Calculated properties

MACE-MPA-0 (machine-learned potential) run on Al4PNSb2 in I-42m finished: B0 = 84 GPa